Task: estimate the r²SCAN result for SrIrAl₂ in R3m.
Answer: resistivity × MFP, worst axis 86.6 ×10⁻¹⁶ Ω m²

Q: What does r²SCAN give for Ca₂ScPd₄Ga₃ in P-4m2?
A: The resistivity × MFP, worst axis is 44.2 ×10⁻¹⁶ Ω m².

Task: estimate the r²SCAN result for Hf₃VIn₂C₂ in P3m1.
Answer: resistivity × MFP, worst axis 108 ×10⁻¹⁶ Ω m²

Task: estimate the r²SCAN result for Nb6CoAs2 in P-62m.
Answer: resistivity × MFP, worst axis 16.5 ×10⁻¹⁶ Ω m²